At the RPBE level, the (100) surface of orthorhombic ZnSiN2 (space group Pna21) (7.9 Å film) shows an electron affinity of 3.43 eV. According to WC, orthorhombic Ge₅Si(010) surface (space group No. 44) (d_slab = 6.1 Å, hydrogen termination) has an electron affinity of 3.36 eV. At the DFT (LDA) level, a two-dimensional (2D) nanosheet of rhombohedral MoSTe (space group No. 160) (1L) (remark: doubtful) shows an electron affinity of 4.95 eV. According to DFT (PBE), the (010) surface of InGaAlAs3 (space group Imm2) (6.2 Å film) has an electron affinity of 4.69 eV. At the rev-vdW-DF2 level, a two-dimensional (2D) nanosheet of rhombohedral GeSb₂Se₄ (space group No. 160) (1L) (remark: doubtful) shows an electron affinity of 5.76 eV. According to hybrid DFT (HSE06), the (11-20) surface of Ga2AsSb (space group P3m1) (6.3 Å film) has an electron affinity of 4.30 eV. When Ta2O5 (phase not stated) is measured, the electron affinity is 3.3 eV. According to DFT (PBE), orthorhombic Ta₂O₅(100) surface (space group No. 65) (7.7 Å thin film) has an electron affinity of 3.84 eV. According to PBE0@PBE, rhombohedral HfSiC₂(11-20) surface (space group No. 160) (6.6 Å thin film) has an electron affinity of 2.28 eV. According to DFT (PBE), monoclinic ordered Hf₀.₅Ti₀.₅O₂(001) surface (space group No. 13) (7.7 Å thin film) has an electron affinity of 3.72 eV. At the PBE+D3(BJ) level, CsCl-type CsBr(110) surface (12.0 Å thin film) shows an electron affinity of 1.11 eV. At the DFT (PBEsol) level, a sheet of Ga2TeSe (remark: doubtful) shows an electron affinity of 4.17 eV. At the HSEsol level, monoclinic Al₃InP₂Sb₂(010) surface (space group No. 8) (10.6 Å thin film) shows an electron affinity of 4.21 eV. At the HSE06@PBE level, trirutile-type MgTa₂O₆(001) surface (9.2 Å thin film) shows an electron affinity of 4.28 eV. In the lab, SnO2 (P42/mnm) shows an electron affinity of 4.8 eV. At the DFT (PBEsol) level, trigonal SnO₂(0001) surface (space group No. 152) (10.4 Å thin film) shows an electron affinity of 5.58 eV. At the PBE+D3(BJ) level, a two-dimensional (2D) nanosheet of monoclinic HfPtSSe₃ (space group No. 6) (2-layer slab) (remark: doubtful) shows an electron affinity of 4.72 eV. Experimentally, TlI (Cmcm) has an electron affinity of 3 eV (p-type). According to rev-vdW-DF2, a sheet of TlI (space group Cmcm) (1 layer) has an electron affinity of 2.66 eV.